DFT results

formula; system; method; remark; result
clean TiN(100) slab; "F atom (bonded to Mo; 3.9 Å above the adsorbate-free surface's top heavy atom) of intact adsorbed MoF6, surface coverage 0.86 nm⁻²"; RPBE ΔSCF on r2SCAN+rVV10 geometries; its lab check passed, but had no case like this; F 1s core-level binding energy relative to E_F (calibrated against one experimental peak) 682.87 eV
amorphous HfO2 surface with OH at an areal density of 6.7 nm⁻²; "F atom (bonded to Xe; accepting an H bond from O) of intact adsorbed XeF2, surface coverage 0.84 nm⁻²"; HSE06 ΔSCF on r2SCAN+rVV10 geometries; "its lab check passed, but had no case like this; one small patch, and a learned potential made the glass; at best metastable, as a reacted form is lower; less sure, as electrons probably drifted into a level that the hole pulls down"; binding energy E_b of the fluorine 1s level with respect to the vacuum level of the surface without adsorbates (calibrated to one measured line) 690.14 eV
pristine p(2×2)-reconstructed Si(100) with buckled dimers; "F atom (bonded to C; one of 2 alike) of intact adsorbed CF2, surface coverage 0.85 nm⁻²"; HSE06 ΔSCF on r2SCAN+rVV10 geometries; -; binding energy E_b of the fluorine 1s level with respect to the vacuum level of the surface without adsorbates (calibrated to one measured line) 691.07 eV
bare Ru(0001); F atom (bonded to C) of intact adsorbed CF, coverage 0.99 per nm²; r2SCAN ΔSCF on r2SCAN+rVV10 geometries; its lab check passed, but had no case like this; F 1s core-level binding energy relative to E_F (calibrated against one experimental peak) 685.41 eV
clean RuAl(110) slab; F atom (bonded to Si) of intact adsorbed SiF4, surface coverage 1.00 nm⁻²; PBEsol ΔSCF on r2SCAN+rVV10 geometries; "its lab check passed, but had no case like this; partly dissociated, with a bond stretched by over 18%; at best metastable, as a reacted form is lower"; F 1s core-level binding energy relative to E_F (calibrated against one experimental peak) 685.52 eV
clean Cu(111); "F atom (in F3S, which has no bond to the surface; bonded to S; one of 3 alike) of reacted SF6 (split into F3S (with no bond to the surface) and 3 × F (on Cu)), surface coverage 1.14 nm⁻²"; RPBE ΔSCF on r2SCAN+rVV10 geometries; "its lab check passed, but had no case like this; other products may be lower; a charge-transfer final state, so the main line may lie higher"; F 1s core-level binding energy relative to E_F (calibrated against one experimental peak) 687.33 eV
α-cristobalite SiO2(101) with 4.9 Si-CH3 per nm²; F atom (bonded to Si of the surface) of reacted ClF3 (split into ClF (with no bond to the surface), CH3F (with CH3 from the slab, with no bond to the surface) and F (on Si)), coverage 0.61 per nm²; HSE06 ΔSCF on r2SCAN+rVV10 geometries; "its lab check passed, but had no case like this; other products may be lower"; binding energy E_b of the fluorine 1s level with respect to the vacuum level of the surface without adsorbates (calibrated to one measured line) 691.75 eV
amorphous Al2O3 surface with OH at an areal density of 7.2 nm⁻²; "F atom (bonded to Mo; accepting an H bond from O; F-Mo 1.95 Å) of intact adsorbed MoF6, surface coverage 0.90 nm⁻²"; HSE06 ΔSCF on r2SCAN+rVV10 geometries; "its lab check passed, but had no case like this; one small patch, and a learned potential made the glass; the surface is metastable, as it has a lower form; includes a rearrangement of the slab; at best metastable, as a reacted form is lower; a bond of the surface opens"; binding energy E_b of the fluorine 1s level with respect to the vacuum level of the surface without adsorbates (calibrated to one measured line) 689.54 eV
gaseous xenon difluoride (XeF2); "F atom (bonded to Xe; one of 2 alike), isolated molecule"; r2SCAN ΔSCF on r2SCAN+rVV10 geometries; its lab check passed, but lacked some of these elements; "F 1s core-electron binding energy (CEBE) relative to vacuum after calibration to a single measured line 691.34 eV; F 1s binding energy shift relative to F bonded to H in gas-phase HF -2.97 eV; F 1s binding-energy shift excluding final-state relaxation, relative to F bound to H in gaseous HF -0.23 eV; final-state component ΔE_final of the F 1s shift from F bonded to H in HF gas -2.74 eV"
clean NiAl(110) slab; F atom (bonded to 2 Al of the surface) of reacted hexafluorobutadiene (split into 2 × F (on Al) and C4F4 (on Al and Ni)), surface coverage 1.08 nm⁻²; PBEsol ΔSCF on r2SCAN+rVV10 geometries; "its lab check passed, but had no case like this; other products may be lower"; F 1s core-level binding energy relative to E_F (calibrated against one experimental peak) 684.96 eV
pristine C54 TiSi2(001); "F atom (bonded to Si and Ti of the surface; one of 2 alike) of reacted octafluorocyclobutane (split into F (on Ti), C4F5 (on Ti) and 2 × F (on Si and Ti)), surface coverage 0.64 nm⁻²"; r2SCAN ΔSCF on r2SCAN+rVV10 geometries; "its lab check passed, but had no case like this; the thin slab distorts; the surface is metastable, as it has a lower form; other products may be lower"; F 1s core-level binding energy relative to E_F (calibrated against one experimental peak) 685.20 eV
fluorinated hexagonal La2O3(0001), with 15.0 F per nm²; "surface F atom (bonded to 4 La; 2.3 Å below the surface's top heavy atom; one of 4 alike)"; HSE06 ΔSCF on r2SCAN+rVV10 geometries; "its lab check passed, but had no case like this; one of several forms of this termination; the surface is metastable, as it has a lower form; a little less sure, as it converged slowly"; F 1s core-electron binding energy (CEBE) relative to vacuum after calibration to a single measured line 690.48 eV
clean W(110); "F atom (bonded to 3 W of the surface; one of 2 alike) of reacted ClF3 (split into Cl (on W) and 3 × F (on W)), surface coverage 0.88 nm⁻²"; r2SCAN ΔSCF on r2SCAN+rVV10 geometries; "its lab check passed, but had no case like this; other products may be lower"; F 1s core-level binding energy relative to E_F (calibrated against one experimental peak) 684.79 eV
bare Rh(111); "F atom (in F5Mo; bonded to Mo, and to Rh of the surface; F-Mo 1.94 Å, F-surface Rh 2.27 Å; one of 2 alike) of the adsorbed product of the step MoF6 → MoF5* + F*, coverage 1.01 per nm²"; PBEsol ΔSCF on r2SCAN+rVV10 geometries; "its lab check passed, but had no case like this; the product may have lower forms"; F 1s core-level binding energy relative to E_F (calibrated against one experimental peak) 683.84 eV
Si-terminated bare CoSi2(111) surface (outermost trilayer Si-Co-Si); "F atom (bonded to C; one of 6 alike) of intact adsorbed hexafluoroacetylacetone (enol), surface coverage 0.91 nm⁻²"; RPBE ΔSCF on r2SCAN+rVV10 geometries; its lab check passed, but had no case like this; F 1s core-level binding energy relative to E_F (calibrated against one experimental peak) 687.06 eV
Si3N4 (amorphous, 4.3 NH2 + 4.3 NH per nm²); "F atom (bonded to B; one of 3 alike) of intact adsorbed BF3, surface coverage 0.86 nm⁻²"; r2SCAN ΔSCF on r2SCAN+rVV10 geometries; "its lab check passed, but had no case like this; one small patch, and a learned potential made the glass; the surface is metastable, as it has a lower form"; binding energy E_b of the fluorine 1s level with respect to the vacuum level of the surface without adsorbates (calibrated to one measured line) 690.10 eV
gaseous nitrogen trifluoride (NF3); "F atom (bonded to N; one of 3 alike), free molecule"; HSE06 ΔSCF on r2SCAN+rVV10 geometries; -; "F 1s core-electron binding energy (CEBE) relative to vacuum after calibration to a single measured line 694.85 eV; F 1s binding energy shift relative to F bonded to H in gas-phase HF 0.54 eV"
gaseous tantalum pentafluoride (TaF5); "F atom (bonded to Ta; F-Ta 1.88 Å; one of 2 alike), free molecule"; RPBE ΔSCF on r2SCAN+rVV10 geometries; its lab check passed, but lacked some of these elements; "F 1s core-electron binding energy (CEBE) relative to vacuum after calibration to a single measured line 692.34 eV; F 1s binding energy shift relative to F bonded to H in gas-phase HF -1.97 eV"
hydroxylated wurtzite ZnO(0001) (5.6 bridging OH/nm²); "F atom (bonded to Zn of the surface; accepting 2 H bonds from O) of reacted HF (split into F (on Zn) and H (on O)), surface coverage 0.92 nm⁻²"; HSE06 ΔSCF on r2SCAN+rVV10 geometries; "its lab check passed, but had no case like this; the slab has an unscreened polarization field; the slab's own field lowers the top's lines by roughly 0.2 eV against the substrate's; other products may be lower"; binding energy E_b of the fluorine 1s level with respect to the vacuum level of the surface without adsorbates (calibrated to one measured line) 686.73 eV
clean NiSi(010) slab (Miller indices referred to the Pnma cell with b shortest); "F atom (in C4F6, which has no bond to the surface; bonded to C; F-C 1.34 Å; one of 4 alike) of reacted octafluorocyclobutane (split into C4F6 (with no bond to the surface) and 2 × F (on Si)), surface coverage 0.89 nm⁻²"; PBEsol ΔSCF on r2SCAN+rVV10 geometries; "its lab check passed, but had no case like this; the thin slab distorts; the surface is metastable, as it has a lower form; other products may be lower; a charge-transfer final state, so the main line may lie higher"; F 1s core-level binding energy relative to E_F (calibrated against one experimental peak) 687.86 eV
gaseous phosphorus pentafluoride (PF5); "F atom (bonded to P; F-P 1.54 Å; one of 3 alike), free molecule"; RPBE ΔSCF on r2SCAN+rVV10 geometries; -; "F 1s core-electron binding energy (CEBE) relative to vacuum after calibration to a single measured line 694.99 eV; F 1s binding energy shift relative to F bonded to H in gas-phase HF 0.68 eV"
Ir(111), with a quarter layer of O in fcc hollows (2×2); F atom (bonded to Ir of the surface) of reacted hexafluorobutadiene (split into F (on Ir) and C4F5 (on Ir and O)), coverage 0.98 per nm²; RPBE ΔSCF on r2SCAN+rVV10 geometries; "its lab check passed, but had no case like this; other products may be lower"; F 1s core-level binding energy relative to E_F (calibrated against one experimental peak) 682.15 eV
monoclinic HfO2(010) sandwiched between TiN(001) electrodes with an excess of 3.7 O atoms/nm²; "added F atom (bonded to 2 Hf at 2.02 to 2.10 Å with an angle of 108°; 2.6 Å into the monoclinic HfO2(010) from the electrode's outer plane) at interstitial F (2.6 Å into the monoclinic HfO2(010) from the electrode's outer plane) in a stack"; LAK ΔSCF on r2SCAN geometries; "atoms' shifts narrowly missed their lab check; one small model of the interface; includes a wider rearrangement of the stack; the oxide's binding energies are probably too high"; F 1s core-level binding energy referenced to E_F and calibrated against one experimental peak 685.17 eV
clean Mo(110); F atom (bonded to 2 Mo of the surface) of the adsorbed product of the step WF5* → WF4* + F* (earlier: WF6 dissociates at its bond to F), surface coverage 0.89 nm⁻²; RPBE ΔSCF on r2SCAN+rVV10 geometries; "its lab check passed, but had no case like this; the product may have lower forms"; F 1s core-level binding energy relative to E_F (calibrated against one experimental peak) 684.13 eV